Simulation summary

Formula; Space group; Method; Mass per unit volume [g/cm^3]; E_coh per atom [eV/atom]
ThZrN2Se; P3m1; DFT (r2SCAN); 7.99; 6.70